Calculated properties

We ran r2SCAN+rVV10 on KMg2Cd2As3 in R-3m and found that its hole eff. mass (ab plane) is 0.29 m0 and its m_h* (∥ c) is 2.3 m0.